{"formula": "C", "sg": "Fd-3m", "case": "Al on C's site next to N on C's site, in its lowest form at each charge", "xc": "r2SCAN meta-GGA", "minimum principal component of the elastic dipole tensor for q = 0 (positive = expansive) [eV]": 24.8, "middle principal value of the elastic dipole tensor P_ij at q = 0 (positive = expands the crystal) [eV]": 27.8, "P_1 in the 0 charge state (elastic dipole principal values ordered P_1 ≥ P_2 ≥ P_3, positive for dilatation of the crystal) [eV]": 27.8}